| Formula | Space group | Case | Method | Frequency at 50% cumulative lattice thermal conductivity for 100 nm grains [cm-1] | Frequency at 90% cumulative lattice thermal conductivity for 100 nm grains [cm-1] |
|---|---|---|---|---|---|
| GaLaBaO4 | P212121 | at 600 K | r²SCAN | 48 | 214 |
| Ni3Cs4F10 | Cmce | at 300 K | r2SCAN+U | 37 | 209 |
| La2PtO4 | Cmce | at 600 K | r²SCAN | 80 | 360 |
| HfNBr | Pmmn | at 300 K | r2SCAN+rVV10 | 104 | 491 |
| Al2Rb2Sb2O7 | P-3m1 | at 600 K | r²SCAN | 57 | 272 |
| TaHoEu2O6 | P21/c | at 300 K | r²SCAN | 62 | 203 |
| Mg2Si2As3P | C2 | at 300 K | r²SCAN | 75 | 148 |
| V4SrBaN8 | P-31m | at 300 K | r²SCAN | 79 | 321 |